DFT results

CuInCl4 [I-4] was studied in r2SCAN+rVV10, where its energy above hull equals 75 meV/atom, its cohesive energy equals 3.11 eV/atom and its density equals 3.53 g/cm³.
Within r2SCAN+rVV10, ZrSnTe3 [Pnma] is found to have a formation energy of -0.72 eV per atom.